Simulation summary

Formula & Space group & Functional & n∞ & ε_inf & Real part of the complex refractive index at 589 nm & Birefringence in the long-wavelength limit & Birefringence Δn at 589 nm & V-number \\
\hline
triclinic C11H18N4O2S2 & No. 2 & r²SCAN+rVV10 shifted to the HSE06 gap & 1.80 & 3.23 & 1.85 & 0.234 & 0.305 & 17 \\